WC gives Mo₄NiNb [No. 65] a DOS within ~0.2 eV of EF of 1.168 states/eV per atom.
r²SCAN gives NiPd5In4 [C2/m] (on the lattice of NiAu5In4) (remark: doubtful) a DOS within ~0.2 eV of EF of 0.425 states/eV per atom.
BLYP gives Ga₅N₃P₂ [No. 160] a DOS within ~0.2 eV of EF of 0.046 states/eV per atom.
LDA gives HfMnC [P-62m] a DOS within ~0.2 eV of EF of 0.519 states/eV per atom.
SG4 gives Ga₃CuAgNi₃ [No. 25] (+1.5% biaxial strain in the (100) plane, other dimensions held) a DOS within ~0.2 eV of EF of 0.508 states/eV per atom.
LDA predicts that WNb₃Ta₄ [No. 123] (+1.6% uniaxial strain along [100]) has a DOS within ~0.2 eV of EF of 1.266 states/eV per atom.
HSEsol predicts that AlTi₂N [No. 194] has a DOS within ~0.2 eV of EF of 0.352 states/eV per atom.
PBEsol gives SnZnTi₆ [No. 123] (+1.5% biaxial strain in the (001) plane, other dimensions held) a DOS within ~0.2 eV of EF of 1.092 states/eV per atom, an E_strained − E_unstrained of 5.193 meV per atom and a half-trace of the in-plane stress tensor (compression negative) of 3.802 GPa.
r²SCAN-L gives Fe₇Rh [No. 225] (on the lattice of RhNi7) a DOS within ~0.2 eV of EF of 1.283 states/eV per atom, an electron spin polarization in an energy window around EF of -26.58 % and a maximum site-projected spin moment of 2.654 μ_B.
r²SCAN predicts that Co₂YSi₂ [No. 139] (at 20 GPa) has a DOS within ~0.2 eV of EF of 0.418 states/eV per atom.
OFR2 predicts that WIr5 [Amm2] (+1.2% biaxial strain in the (100) plane) has a DOS within ~0.2 eV of EF of 0.804 states/eV per atom.
rSCAN gives Al₂WTi₂ [No. 12] (+2.4% biaxial strain in the (001) plane) a DOS within ~0.2 eV of EF of 0.736 states/eV per atom.